Calculated properties

We ran r²SCAN on HSE06 geometries on N on O's site next to interstitial Cu in monoclinic HfO2 (space group P21/c) (charge +1, spin 1/2, on the O site with 3 Hf at a mean 2.08 Å, about C1 symmetry, nucleus: Hf with 6 O at 2.05 to 2.23 Å and 1 N at 2.14 Å, 2.9 Å from the atom with the most spin) (remark: hardly checked against measurements for such a metal; the isotropic part lacks core polarization) and found that its ¹⁷⁷Hf isotropic hyperfine parameter a_iso is -6.93 MHz and its ¹⁷⁷Hf anisotropic hyperfine parameter b (A∥ = a + 2b) is -0.16 MHz.
We ran hybrid DFT (HSE06) on the Sr_Hf-N_O complex in HfZrO4 (space group Pc, No. 7) (polar orthorhombic phase, Hf and Zr in alternate (001) planes, charge 0, spin 1/2, on the O site with 2 Hf and 1 Zr at a mean 2.11 Å, about C1 symmetry, nucleus: Hf with 7 O at 1.99 to 2.64 Å and 1 N at 2.17 Å, 2.17 Å from the atom with the most spin) (remark: the isotropic part lacks core polarization) and found that its ¹⁷⁷Hf isotropic hyperfine parameter a_iso is -15.2 MHz and its ¹⁷⁷Hf anisotropic hyperfine parameter b (A∥ = a + 2b) is 0.89 MHz.
When the Y_Zr-Hf_Zr complex in monoclinic ZrO2 (charge +1, spin 1, about C1 symmetry, nucleus: Hf with 7 O at 2.04 to 2.26 Å, part of the defect, 3.83 Å from the atom with the most spin) is calculated with hybrid DFT (HSE06) (remark: the isotropic part lacks core polarization), the ¹⁷⁷Hf isotropic hyperfine parameter a_iso is 0.01 MHz and the ¹⁷⁷Hf anisotropic hyperfine parameter b (A∥ = a + 2b) is 0.04 MHz.